Simulation summary

the sulfur vacancy near the interface between hexagonal BN and monolayer MoS$_{2}$ (interface 1, 1.5 Å deep in the monolayer MoS$_{2}$) was studied in HISS (remark: one site in one model; the defect moves or rebonds away from this site; includes a wider rearrangement of the stack; the same calculation in HSE06 missed its lab check), where its (+1/0) charge transition level above the VBM of monolayer MoS$_{2}$ equals 0.11 eV.

Within r²SCAN on HSE06 geometries, the complex formed by a fluorine dopant on an oxygen site and a magnesium dopant on an aluminum site in θ-Al$_{2}$O$_{3}$ (charge -1, spin 1/2, on the O site with 3 Al at a mean 1.83 Å and the Al site with 6 O at a mean 1.93 Å, about C1 symmetry, nucleus: Mg with 5 O at 1.97 to 2.16 Å and 1 F at 2.14 Å, part of the defect, 3.23 Å from the atom with the most spin) (remark: this charge is never the stable one; the isotropic part lacks core polarization) is found to have an isotropic part of the ²⁵Mg hyperfine tensor of -3.01 MHz and a ²⁵Mg axial hyperfine parameter b (A∥ = a + 2b) of -0.39 MHz.

a substitutional Ir impurity at a lattice site 2.3 Å beneath the (10$\bar{1}$1) surface of Ru was studied in rev-vdW-DF2, where its height of the iridium atom over the uppermost atoms of the pristine surface equals -2.29 Å, its off-site displacement of Ir equals 0.01 Å, its r(Ir–nearest Ru) equals 2.56 Å, its Bader charge on Ir equals -0.29 e and its maximum displacement of the host atoms equals 0.02 Å.

Within r²SCAN, the complex formed by a strontium dopant on a hafnium site and an oxygen vacancy in monoclinic HfO$_{2}$ (space group P2$_{1}$/c) (most stable geometry for each charge state) (remark: not checked against measurements) is found to have a relaxation volume for q = -1, E$_{F}$ at the VBM of 8.6 Å^3 and a relaxation volume of the defect with charge -1, electron chemical potential at the CBM of 7.7 Å^3.

Within B2GP-PLYP-D3(BJ)//ωB97X-D3(BJ), gaseous MnCp(CO)(SMe2) (name: carbonyl(cyclopentadienyl)(dimethyl sulfide)manganese) (remark: not checked against measurements; spin-contaminated; a ground state's spin is unsure) is found to have an adiabatic ionisation energy of 5.28 eV and an adiabatic electron affinity (optimised anion fragmented but still loosely held together) of 0.06 eV.

Within rev-vdW-DF2, the reaction SiF* → F* + Si* on Si-terminated tetragonal WSi2(112) precovered with 16.9 Si per nm² (1.24 nm² surface supercell) (remark: this method missed its lab check on clean surfaces' barriers; the surface itself rearranges; the layer rearranges into a lower form than its reference; the layer has a lower arrangement that the search missed; counts from the reactant's rearranged layer) is found to have a forward activation barrier from the adsorbed reactant of 1.45 eV.

Within rev-vdW-DF2//r²SCAN+rVV10, the etch step *Zn + *SH + HCl(g) + H2O(g) → *Zn-Cl + H2O(g) + H2S(g) (HCl turning SH into H2S, with H2O as the proton's relay) on zinc-blende ZnS(110), with one H2S for each top Zn, a third of them split into SH and H (1.22 nm² cell) (remark: not checked against measurements; the reference surface relaxed to a lower form) is found to have a reaction barrier with respect to the adsorbed reactant of 0.57 eV, an E$_{TS}$ relative to the separated reactants of -0.30 eV and an E$_{a}$,reverse relative to an intermediate of 0.10 eV.

h-BN-like Zn$_{0.67}$Mg$_{0.33}$O with 12.5% Sc and 6.25% compensating vacancies on the cation sublattice, constrained to be planar (relaxed lattice parameters and positions (zero stress), one Zn$_{23}$Mg$_{16}$Sc$_{6}$O$_{48}$ SQS, no configurational averaging) was studied in HSE06 on r²SCAN+rVV10 geometries (remark: this method missed its lab check), where its computed electronic band gap (counting any defect levels) equals 2.96 eV.

the first intermediate in the aqueous cleavage of the Si-O bond of Si(OSiH$_{3}$)$_{2}$(OH)-OH (a cluster model of SiO$_{2}$) by water (3 further explicit waters, in pure water, associative path; at this point: adduct) was studied in ωB97M-V/SMD//B3LYP-D4, where its Si–O(leaving group) Wiberg bond index equals 0.68, its IAO partial charge of the central Si equals 1.87 e and its charge of the departing O atom in the intrinsic atomic orbital basis equals -0.88 e.

Ge–Ge bond scission by HF$_{2}$⁻ in water for the germanium model cluster GeH$_{2}$(GeH$_{3}$)–GeH$_{3}$ (direct path (no adduct), 1 extra explicit water, 1 M etchant) was studied in PBE0-D3(BJ)/SMD//B3LYP-D4 (remark: this method missed its lab check; the change with temperature is unreliable; a lower path may exist; with so few waters the barrier may be far off; ωB97M-V's barriers for Ge and SiGe are far above those from measured etch rates), where its log10 of the reaction rate per bond in 1/s from the Eyring equation at 80 °C with 1 M etchant equals -10.7.

Within HSE06 at r²SCAN's lattice, the complex formed by a scandium dopant on a magnesium site and a hydrogen interstitial defect in MgO (charge 0, C3v symmetry, local vibrational mode: the highest of 2) is found to have a harmonic wavenumber of 1942 cm^-1.

Within r²SCAN ΔSCF on r²SCAN+rVV10 geometries, a surface Zn atom (bonded to 4 O; 1.3 Å below the adsorbate-free surface's top heavy atom; one of 4 alike) beside intact adsorbed SiF4 on hydroxylated wurtzite ZnO(0001) (5.6 bridging OH/nm²) (at a coverage of 0.92/nm²) (remark: its lab check passed, but had no case like this; the slab has an unscreened polarization field; a bond of the surface opens) is found to have a final-state (screening) contribution to the Zn 2p3/2 binding energy shift from the substrate line of 0.20 eV.

Within r²SCAN, selenium-doped GaSb (F-43m) with a dopant concentration of 5.5×10²⁰ atoms/cm³ (3.12% of the antimony replaced) (periodically repeated neutral impurity, at the pure host's r2SCAN+rVV10 lattice constants, SOC not included) (remark: not checked against measurements) is found to have an electron–dopant scattering potential (rms matrix element × cell volume) for states 0.89 Å⁻¹ apart and 0.14 eV from the band edge of 170 eV Å³.

Within r²SCAN+rVV10, the etch step *TiF2 + HF(g) → *TiF2-F + H (on 1 O) (HF splitting its H-F bond) on anatase TiO$_{2}$(101) with a fluorinated surface of 5.2 terminal and 5.2 bridging F per nm² (1.16 nm² supercell) is found to have a computed electronic band gap of the thin slab prior to the step, with surface states included of 2.93 eV, a computed gap between the highest occupied and lowest unoccupied levels of the thin slab at the TS, including surface states of 2.92 eV and a computed thin-slab band gap including surface states with the products adsorbed of 2.93 eV.

Within B3LYP-D4/C-PCM, the intermediate in the aqueous oxidation of the Si-Ge bond of SiH3-GeH3 (a cluster model of SiGe) by H2O2 with NH3 (3 further explicit waters, etchant at 1 mol/L, its parts already together, multistep oxidation; at this point: adduct) is found to have a Si-Ge bond distance (bond to the leaving group) of 2.418 Å, an interatomic distance between Si and O in the new bond of 1.958 Å and a ∠(new bond, bond to LG) of 84 degrees.

Within ωB97M-V/SMD//B3LYP-D4, the Si-N cleavage reaction in the SiN_x wet etch by aqueous HF (model cluster Si(OH)$_{3}$-NH$_{2}$) (1 M etchant, no further explicit water, associative path) (remark: this method missed its lab check; the change with temperature is unreliable; ωB97M-V's Si-N barriers are far below those from measured etch rates) is found to have a largest free energy barrier at 80 °C measured from the reactants or any preceding minimum of 23.6 kJ/mol and a log10 of the reaction rate per bond in 1/s from the Eyring equation at 80 °C with 1 M etchant of 9.4.

Within one-shot HSE06 on r²SCAN+rVV10 orbitals and geometries, a free-standing (010) film of 6 cation layers cut from polar orthorhombic (Pca21) Hf0.5Zr0.5O2 (polar axis c, Hf and Zr in alternate planes, 2×1 cell, bare, doped with 2 Y for Hf and 1 O vacancy per 53 Å² cell, dopants in the second cation layer) (remark: not checked against measurements; includes a move of the O vacancy to the surface; the k-mesh can miss a band edge) is found to have an IP (surface near the dopants) of 7.98 eV, an IE (face away from the dopants) of 8.88 eV, a χ (dopant-side surface) of 2.66 eV, an electron affinity (E$_{vac}$ − E$_{C}$), far face of 3.56 eV and a computed electronic band gap (counting any surface states) of 5.32 eV.

The reaction CCTBA → CO* + C11H10Co2O5* (dissociative adsorption) on clean platinum (111) surface (surface cell area 1.07 nm²) was studied in r²SCAN+rVV10 (remark: not checked against measurements; its electronic state is in doubt), where its ΔE$_{ads}$ before reaction (negative if bound) equals -2.96 eV, its reaction energy with the separated reactants as the zero of energy, to the product equals -3.30 eV and its best-site reaction energy, separated reactants to product (best of the sites found) equals -5.49 eV.

Within PBEsol ΔSCF on r²SCAN+rVV10 geometries, a surface O atom (bonded to 2 Zr, and to Si of the adsorbate; level with the adsorbate-free surface's top heavy atom) beside intact adsorbed SiCl4 on bare m-ZrO$_{2}$($\bar{1}$11) surface (at a coverage of 0.75/nm²) (remark: its lab check passed, but had no case like this; at best metastable, as a reacted form is lower) is found to have an O 1s core-level binding energy (CLBE, from the surface's pre-adsorption vacuum level, aligned to one measured peak) of 535.71 eV and an O 1s core-level shift with respect to the substrate line of 0.37 eV.

Within r²SCAN+rVV10//rev-vdW-DF2, the dissociation of adsorbed SiI$_{3}$ into adsorbed SiI$_{2}$ and I on Mo/Si-terminated tetragonal MoSi$_{2}$(110) (remark: the same calculation in rev-vdW-DF2 missed its lab check) is found to have a forward activation barrier from the adsorbed reactant of 0.41 eV.

a free-standing (001) film of 6 cation layers cut from polar orthorhombic (Pca21) Hf0.5Zr0.5O2 (polar axis c, Hf and Zr in alternate planes, at -3% biaxial strain, with 1 × (OH⁻ added on the positive face and H⁺ added on the negative face) per 25 Å² cell) was studied in PBEsol on r²SCAN+rVV10 geometries (remark: not checked against measurements; rough, as the bare film leaves this phase), where its H$_{2}$O uptake energy of the bare film, normalised to the number of charge pairs placed on its faces (negative if favourable) equals -0.286 eV.

An O atom (bonded to 3 Ga at 1.88 to 2.01 Å) in amorphous GaZnO_x (Ga/Zn = 5/1) (defect-free, melt-quenched sample 4) was studied in HSE06 on r²SCAN geometries (remark: such values missed their lab check; a learned potential made the glass), where its C_Q(¹⁷O) equals 6.08 MHz.

Within HSE06 + transition-state theory with a kT/h prefactor, a-Al$_{2}$O$_{3}$/a-SiO$_{2}$ interface with a nearby oxygen vacancy (0.5 Å into the amorphous SiO2 from interface 1, total charge +2, reaction: H in the O vacancy + H on a nearby anion → the vacancy + H2) (remark: one path at one site in one model; an end point may not be fully relaxed; not checked against measurements) is found to have a common logarithm of the forward rate coefficient in s⁻¹, with zero-point correction, at 125 °C of -4.0 and a common logarithm of the forward rate coefficient in s⁻¹, with zero-point correction, at 400 °C of 3.1.

a near-interface V_O–H defect in the m-HfO$_{2}$(001)/a-SiO$_{2}$ stack (at a depth of 2.5 Å in monoclinic HfO$_{2}$ from interface 1) was studied in HISS (remark: one site in one model; a nearby site is lower; a lower state of another sort isn't counted; not checked against measurements), where its E$_{b}$(H) at constant q = +1 (vs. free H atom, E$_{b}$ > 0 means bound) equals 3.71 eV.

the reaction AlH(CH3)2* → Al(CH3)2* + H* on Al-terminated θ-CuAl2(001) precovered with 2.2 Me-amd per nm² (1.83 nm² cell, Me-amd: N,N'-dimethylacetamidinate) was studied in rev-vdW-DF2 (remark: the layer has a lower arrangement that the search missed), where its TS Al···H distance (bond cleavage) equals 2.60 Å, its magnitude of the imaginary vibrational wavenumber at the saddle point, slab kept rigid equals 108 cm^-1, its Bader charge on the adsorbate in the transition state (net) equals -0.82 e and its ΔZPE‡ (forward) equals -0.05 eV.

Within r²SCAN, interstitially incorporated Pd in amorphous Ru$_{72}$B$_{28}$ (largest-void insertion with ionic relaxation, mean of the per-site values) (remark: not checked against measurements; a learned potential made the glass) is found to have a formation energy in the Pd-rich limit (bulk Pd reference) of 1.39 eV and a dissolution energy at the saddle point of the lowest-barrier hop, relative to bulk Pd of 3.23 eV.

Mg on In's site next to Mo on In's site in bixbyite In2O3 (space group Ia-3) (charge +1, spin 1/2, on the In site with 6 O at a mean 2.18 Å and the In site with 6 O at a mean 2.19 Å, about C1 symmetry, nucleus: O with 1 Mo at 1.97 Å and 3 In at 2.27 to 2.36 Å, 1.97 Å from the atom with the most spin) was studied in HSE06, where its Fermi contact hyperfine coupling a$_{iso}$ of ¹⁷O equals -3.03 MHz, its ¹⁷O anisotropic hfi parameter (A∥ − a)/2 equals -6.71 MHz, its C$_{Q}$(¹⁷O) equals 2.32 MHz, its asymmetry parameter η equals 0.17, its local spin population from Voronoi analysis equals 0.043 electrons and its local p-channel spin population (PAW-sphere projection) equals 0.017 electrons.

A C atom (in C4H10O2Sb; bonded to 2 H, O and C; C-O 1.43 Å, C-C 1.51 Å) of the adsorbed product of the step O-H* + Sb(OEt)3 → O-Sb(OEt)2* + EtOH on OH-terminated α-cristobalite SiO$_{2}$(101) bearing 4.9 single Si–OH groups per square nanometer (at a coverage of 0.61/nm²) was studied in PBEsol ΔSCF on r²SCAN+rVV10 geometries (remark: not checked against measurements; the product may have lower forms; less sure, as electrons probably drifted into a level that the hole pulls down), where its core-level C 1s binding-energy shift (relative to C bonded to 2 H, O and C in gaseous Sb(OEt)3) equals -0.25 eV.

Within r²SCAN, a Zn atom (bonded to 4 O; 2.41 Å from the defect) at interstitial H (charge +1; as a hydroxyl; nearest metals Ga at 2.2 Å, Zn at 2.4 Å, Ga at 2.7 Å, In at 2.8 Å and In at 2.9 Å) in a-In–Ga–Zn–O with cation ratio In:Ga:Zn = 1:4:1 (remark: such values missed their lab check; a learned potential made the glass) is found to have a QCC C_Q for Zn-67 of -19.7 MHz and an electric field gradient asymmetry parameter of 0.70.

gaseous MnOBr2 (name: dibromooxomanganese) was studied in G0W0@ωB97X-D3(BJ)//ωB97X-D3(BJ) (remark: not checked against measurements), where its binding energy of the occupied level numbered 7 from the HOMO, degenerate sets counted once equals 11.5 eV, its binding energy of the occupied level numbered 8 from the HOMO, degenerate sets counted once equals 11.7 eV, its binding energy of the occupied level numbered 9 from the HOMO, degenerate sets counted once equals 12.1 eV, its binding energy of the occupied level numbered 10 from the HOMO, degenerate sets counted once equals 12.3 eV, its binding energy of the occupied level numbered 11 from the HOMO, degenerate sets counted once equals 12.4 eV and its binding energy of the occupied level numbered 12 from the HOMO, degenerate sets counted once equals 13.2 eV.

Within r²SCAN, Ga-site Fe at the 30° Sb-core Shockley partial in cubic GaSb (space group F$\bar{4}$3m) (Burgers vector 1/6⟨112⟩, line along ⟨110⟩, glide plane (111), core structure: glide set, with its core atoms paired along the line, one defect per 17.3 Å of line) (remark: not checked against measurements) is found to have a stable q (core site, E$_{F}$ − E$_{V}$ = E$_{g}$/2) of -1 e, a stable q (bulk site, E$_{F}$ − E$_{V}$ = E$_{g}$/2) of -1 e and a Fermi level above the bulk VBM at which the defect in the bulk changes between charge states 0 and -1 of 0.12 eV.

F on C's site next to Si on C's site in 4H-SiC (space group P63mc) (4H polytype, charge -1, on the C site with 4 Si at 1.89 Å, atom: Si with 4 Si at 2.17 to 2.21 Å, part of the defect) was studied in PBEsol ΔSCF on r²SCAN geometries (remark: such values missed their lab check; the frozen core may make Si's shifts 10 to 20% too large), where its Si 2p BE shift referenced to the mean over Si sites in the pristine host equals -2.93 eV.